DFT results

amorphous In-Ga oxide (In:Ga = 1:2), Ga atom (bonded to 4 O at 1.82 to 1.89 Å), defect-free, quenched sample 5
functional: HSE06 on r²SCAN geometries
remark: such values missed their lab check; a learned potential made the glass
NQCC C_Q for Ga-71: -15.9 MHz

a-In–Ga–Zn–O with cation ratio In:Ga:Zn = 1:4:1, Ga atom (bonded to 4 O; 3.72 Å from the defect) at an O vacancy holding one H (charge -1; as H on metal; the missing O was bonded to 1 In, 2 Ga and 1 Zn; nearest metals Ga at 1.7 Å, Zn at 2.1 Å, In at 2.3 Å, Ga at 2.6 Å and Ga at 3.4 Å)
functional: HSE06 on r²SCAN geometries
remark: such values missed their lab check; a learned potential made the glass; metals trap two of the electrons, and in HSE06 such forms are almost never as stable as charge +1; includes a lasting rearrangement of the glass
NQCC C_Q for Ga-71: -19.4 MHz

amorphous indium gallium oxide with an atomic In:Ga ratio of 1:5, Ga atom (bonded to 5 O; 2.58 Å from the defect) at interstitial H (charge +1; as a hydroxyl; nearest metals Ga at 2.4 Å, Ga at 2.6 Å, Ga at 2.9 Å, Ga at 2.9 Å and In at 3.1 Å)
functional: HSE06 on r²SCAN geometries
remark: such values missed their lab check; a learned potential made the glass; includes a lasting rearrangement of the glass
NQCC C_Q for Ga-71: 22.5 MHz

amorphous Ga-Zn oxide (Ga:Zn = 5:1), Ga atom (bonded to 5 O at 1.81 to 2.13 Å), defect-free, quenched sample 4
functional: DFT-r2SCAN
remark: such values missed their lab check; a learned potential made the glass
NQCC C_Q for Ga-71: 19.8 MHz
quadrupolar asymmetry parameter ηQ: 0.45

Ga₂O₃ in the amorphous phase, Ga atom (with a share of the trapped electrons; neighbours O at 1.85, 1.89 and 1.92 Å; nearest metal Ga at 2.41 Å; 5.18 Å from the defect) at interstitial H (charge -1; as a hydroxyl; nearest metals Ga at 2.4 Å, Ga at 2.6 Å, Ga at 2.8 Å, Ga at 2.8 Å and Ga at 2.9 Å)
functional: LAK on r²SCAN geometries
remark: such values missed their lab check; a learned potential made the glass; metals trap two of the electrons
NQCC C_Q for Ga-71: -23.1 MHz
quadrupolar asymmetry parameter ηQ: 0.74

a-In–Ga–Zn–O with cation ratio In:Ga:Zn = 2:3:1, Ga atom (bonded to 4 O; 2.97 Å from the defect) at interstitial H (charge +1; as a hydroxyl; nearest metals Ga at 2.4 Å, In at 2.5 Å, Ga at 2.5 Å, Ga at 2.8 Å and Ga at 3.0 Å)
functional: LAK on r²SCAN geometries
remark: such values missed their lab check; a learned potential made the glass; includes a lasting rearrangement of the glass; the sign means little, as η is near 1
NQCC C_Q for Ga-71: 7.2 MHz

amorphous Ga-Zn oxide (Ga:Zn = 2:1), Ga atom (bonded to 4 O; 3.29 Å from the defect) at an O vacancy holding two H (charge +2; as one H on metal and a hydroxyl; the missing O was bonded to 2 Ga and 2 Zn; nearest metals Ga at 1.9 Å, Zn at 1.9 Å, Ga at 2.4 Å, Zn at 2.5 Å and Zn at 3.3 Å)
functional: HSE06 on r²SCAN geometries
remark: such values missed their lab check; a learned potential made the glass
NQCC C_Q for Ga-71: 30.8 MHz

amorphous indium gallium oxide with an atomic In:Ga ratio of 2:1, Ga atom (bonded to 4 O; 2.84 Å from the defect) at an O vacancy holding two H (charge +2; as one H on metal and a hydroxyl; the missing O was bonded to 1 In and 2 Ga; nearest metals Ga at 1.8 Å, Ga at 2.0 Å, In at 2.6 Å, In at 3.3 Å and In at 3.3 Å)
functional: DFT-r2SCAN
remark: such values missed their lab check; a learned potential made the glass; includes a lasting rearrangement of the glass
NQCC C_Q for Ga-71: 14.9 MHz
quadrupolar asymmetry parameter ηQ: 0.18

amorphous gallium zinc oxide with an atomic Ga:Zn ratio of 1:1, Ga atom (bonded to 4 O at 1.81 to 1.87 Å), defect-free, melt-quenched sample 5
functional: DFT-r2SCAN
remark: such values missed their lab check; a learned potential made the glass
NQCC C_Q for Ga-71: 15.8 MHz
quadrupolar asymmetry parameter ηQ: 0.49